α-quartz SiO₂ (No. 154), +2.4% shear strain between [11-20] and [0001]
functional: DD-RSH-CAM
optical absorption threshold at 10 per micron: 12.40 eV
reflectivity at 589 nm: 3.157 %
n at 589 nm: 1.432
Im(ñ) at 589 nm: 0.000
n at 193 nm: 1.478
Im(ñ) at 193 nm: 0.000
lab value: unstrained SiO2 (quartz, P3121): refractive index = 1.553 (at 589.3 nm, 293 K)

RaAgSH (No. 129)
functional: TASK
me*: 0.35 m_e